DFT results

cadmium sulfide CdS (space group R3m) by DFT (r2SCAN) -> lattice constant a 4.161 Å, lattice constant c 30.48 Å
TaCo2Ni intermetallic (space group I-4m2) by DFT (PBEsol) -> lattice constant a 3.592 Å, lattice constant c 7.327 Å, density 12.56 g/cm³, mean distance to the nearest neighbour 2.540 Å, shortest distance between two atoms 2.540 Å
Fe4CoPd2Ni (space group P4/mmm) by DFT (PBEsol) -> lattice constant a 5.139 Å, lattice constant c 3.641 Å
ZrP2O7 (space group Pnnm), Si atom occupying a P lattice site (Si_P), 1 in 8 by hybrid DFT (HSE06) -> lattice constant a 6.817 Å, lattice constant b 8.468 Å, lattice constant c 5.406 Å, mean distance from the doped site to its 4 nearest neighbours 1.606 Å, change in volume per atom 0.046 %
MgSc2Sn intermetallic (space group P4/mmm), Sb atom occupying a Sn lattice site (Sb_Sn), 1 in 8 by DFT (r2SCAN) -> lattice constant a 4.533 Å, lattice constant c 4.318 Å, mean distance from the doped site to its 12 nearest neighbours 3.168 Å, change in volume per atom -0.088 %
SrCuP (space group P-6m2), La substituting for Sr, 1 in 8 by DFT (r2SCAN) -> lattice constant a 4.070 Å, lattice constant c 4.320 Å, mean distance from the doped site to its 12 nearest neighbours 3.170 Å, change in volume per atom -0.482 %
cubic BAs (space group F-43m), Ni substituting for B, 1 in 27 by DFT (r2SCAN) -> lattice constant a 4.803 Å, mean distance from the doped site to its 4 nearest neighbours 2.199 Å, change in volume per atom 1.203 %
Mg4Pd3In intermetallic (space group P4/mmm), Al atom occupying a Mg lattice site (Al_Mg), 1 in 16 by DFT (r2SCAN) -> lattice constant a 4.414 Å, lattice constant c 6.997 Å, mean distance from the doped site to its 13 nearest neighbours 2.880 Å, change in volume per atom -0.540 %